Compound  System  Method  WBI of the Si-F bond  WBI for the terminal Si–oxo bond  Wiberg bond order of the Si–hydroxide bond
aqueous [SiO2F(OH)]²⁻  tetrahedral, singlet  ωB97M-V/SMD//B3LYP-D4 with no outer waters  0.50  1.02  0.61